Computed values

When TiTaNbN3 in C2/m is calculated with DFT-LDA, the formation energy is -1.9 eV per atom.